YSeS (space group P4/nmm, tetragonal) | r²SCAN+rVV10 | theoretical E_gap: 0.00 eV
elpasolite Cs2NaLaF6 (space group Fm-3m, cubic) | DD-r²SCANH with spin-orbit coupling | theoretical E_gap: 11.87 eV
AgNbMoO6 (space group P-421m) | PBE0 | theoretical E_gap: 4.27 eV
hexagonal zinc metatitanate | DD-r²SCANH with spin-orbit coupling | theoretical E_gap: 5.24 eV [lab value: band gap = 3.06 eV]
Sn2(BO3)I (space group P321, trigonal) | HSE | theoretical E_gap: 2.88 eV
AcGaO (space group R-3m) | r²SCAN+rVV10 | theoretical E_gap: 0.00 eV
Pb4Bi2O7 (space group Fmm2, orthorhombic) | HSE | theoretical E_gap: 2.40 eV
Hg3HfCl6 (space group P-1, triclinic) | HSE06+D3 | theoretical E_gap: 2.61 eV